DFT results

| crystal | system | functional | remark | result |
|---|---|---|---|---|
| amorphous Ga2O3 | O atom (bonded to 3 Ga; 3.28 Å from the defect) at interstitial H (charge -1; as a hydroxyl; nearest metals Ga at 2.4 Å, Ga at 2.6 Å, Ga at 2.7 Å, Ga at 2.8 Å and Ga at 2.9 Å) | LAK on r2SCAN geometries | such values missed their lab check; a learned potential made the glass; metals trap two of the electrons, and in HSE06 such forms are almost never as stable as charge +1; includes a lasting rearrangement of the glass | quadrupole coupling C_Q of ¹⁷O 3.93 MHz |
| two-atom system of uncharged V and La in free space | lowest-energy state found, μ > 0 for La(δ+) polarity | scalar-relativistic r2SCAN | - | dipole moment (0.3 Å apart) 1.36 D; dipole moment (0.35 Å apart) 1.74 D; dipole moment (0.4 Å apart) -1.87 D; dipole moment (0.45 Å apart) 0.83 D; dipole moment (0.5 Å apart) 0.21 D; dipole moment (0.6 Å apart) -0.08 D |